{"formula": "densified amorphous SiO2", "case": "one Ne atom, at one cell's bottleneck, in a ring of 8 Si and 8 O atoms, centred 2 Å from the nearest atom of the undisturbed glass, closest contact Ne to O 2.31 Å", "xc": "r2SCAN+rVV10", "remark": "the glass is a bond-switching model", "distance covered in the barrier-crossing hop [Å]": 3.1, "max. net displacement of a matrix atom in the diffusion jump [Å]": 0.2, "saddle-point energy of that single hop relative to its higher-energy endpoint (lower-precision settings) [eV]": 0.30, "Em of that single hop from its lower-energy site (coarser settings) [eV]": 0.57}